Ta3Ru3Ga2 [R3m] by r2SCAN -> calculated band gap 0.00 eV